Simulation summary

When aqueous-phase Ge–H bond breaking by F⁻ attack on a Ge(GeH3)2F–H cluster representing germanium (associative pathway, 3 additional explicit waters, etchant concentration 1 mol/L) is calculated with PBE0-D3(BJ)/SMD//B3LYP-D4 (remark: this method missed its lab check; no saddle was found, so a constrained structure stands in for it; in ωB97M-V/SMD it lies below a neighboring minimum, so is no barrier from that side), the G(TS1) − G(separated reactants) for Ge–F formation at 25 °C is 32.8 kJ/mol. We ran scalar-relativistic Hartree-Fock on a pair of neutral Si and Ti atoms in vacuum (head-on impact, CM-frame energies, lowest electronic state obtained) (remark: not checked against measurements) and found that its minimum interatomic separation R_min in a collision at 3000 eV is 0.2842 angstrom. We ran PBEsol on the band of the bend of GeH bonded to two Ge (the higher in wavenumber of 2 such; one mode per cell) at the reacting site after the step GeH3* → GeH* + H2(g) (at two bonded surface atoms (Ge-GeH3 and Ge-H)) on (110)-oriented germanium with hydrogen surface termination outside the reaction site (computational cell 1.4 nm² in area) (remark: not checked against measurements; the product may have lower forms) and found that its integrated IR absorption intensity per cell, polarised along the surface normal is 1.1 km/mol. When a pair of neutral La and Hg atoms in vacuum (lowest electronic state found, classical scattering, repulsive part of the potential, vs. center-of-mass energy) is calculated with scalar-relativistic LDA (remark: not checked against measurements), the momentum-transport cross section for collisions at 100 eV is 5.91 Å², the momentum-transport cross section for collisions at 300 eV is 3.88 Å², the momentum-transport cross section for collisions at 1000 eV is 2.30 Å² and the momentum-transport cross section for collisions at 3000 eV is 1.30 Å². We ran r²SCAN-D4//PBE0-D3(BJ) on the gas-phase reaction AlMe2(OEt) → AlMe2(OH) + C2H4 (remark: not checked against measurements) and found that its ΔH‡_298K for a single step is 251.4 kJ/mol. We ran transition-state theory on optB88-vdW//r²SCAN+rVV10 on the reaction O-H* + Ru(EtCp)2 → O-Ru(EtCp)* + EtCpH (Ru(EtCp)2 = bis(ethylcyclopentadienyl)ruthenium) at a full inhibitor layer of acetylacetone (enol) (bound by Hacac + OH* → C5H7O2* + H2O; 3.3 per nm²) on amorphous HfO2 with 6.7 OH per 100 Å² of surface (cell footprint 1.19 nm², gas pressure set to 10 Pa) (remark: not checked against measurements; a higher saddle may lie on the way; a surface atom is drawn up, over an unknown barrier; an unconfirmed saddle; crowded by its periodic images; one patch of a glass that a learned potential made; with estimated vibrations) and found that its Arrhenius activation energy of the surface reaction starting from the adsorbed state at 250 °C is 3.98 eV and its decadic logarithm of the rate coefficient in s⁻¹ for reaction out of the adsorbed state at 250 °C is -25.8. We ran r²SCAN+rVV10//rev-vdW-DF2 on the RhF5 adsorbate on the Al/Rh-terminated RhAl(110) facet (remark: the same calculation in rev-vdW-DF2 missed its lab check) and found that its adsorption energy E_ads (negative = bound) is -7.86 eV and its reaction energy of formation from solid rhodium, gaseous HF and gaseous H2 is -1.29 eV. We ran r²SCAN + Boltzmann transport on TiNiSi-type ScRuSi (remark: this method missed its lab check; the mean free path is too short for Boltzmann transport to be reliable) and found that its electrical resistivity due to phonon scattering at 673 K, current along a is 312 μΩ cm, its ρ_ph along the b axis at 673 K is 97.9 μΩ cm, its ρ_ph along the c axis at 673 K is 166 μΩ cm and its direction-averaged phonon-limited resistivity at 673 K is 154 μΩ cm.